Computed values

* amorphous gallium-zinc oxide (5:1 Ga:Zn), Ga atom (bonded to 4 O; 3.94 Å from the defect) at interstitial H (charge -1; as H on metal; nearest metals Zn at 1.6 Å, Ga at 1.7 Å, Ga at 3.0 Å, Ga at 3.1 Å and Ga at 3.6 Å): LAK on r²SCAN geometries (remark: such values missed their lab check; a learned potential made the glass; usually not the lowest form at this charge) ⁷¹Ga quadrupolar coupling constant C_Q 13.5 MHz